First-principles data

[r2SCAN+rVV10] Zn2Sn2AsP3 in C2: ρ_calc = 4.84 g/cc, E_hull (compound itself excluded from the hull) = 2 meV per atom, crystal binding energy relative to isolated atoms = 3.26 eV/atom
[r2SCAN+rVV10] Mg2Cd2Te3Se in P-4m2: ρ_calc = 4.77 g/cc, E_hull (compound itself excluded from the hull) = 22 meV per atom, crystal binding energy relative to isolated atoms = 2.92 eV/atom
[r2SCAN] Sc3Sn in P63/mmc: ρ_calc = 4.62 g/cc, E_hull (compound itself excluded from the hull) = -8 meV per atom, crystal binding energy relative to isolated atoms = 4.35 eV/atom, DOS at EF = 0.49 per eV per atom
[r2SCAN] HfTiN2 in P4/mmm: ρ_calc = 9.90 g/cc, E_hull (compound itself excluded from the hull) = 46 meV per atom, crystal binding energy relative to isolated atoms = 7.04 eV/atom, DOS at EF = 0.40 per eV per atom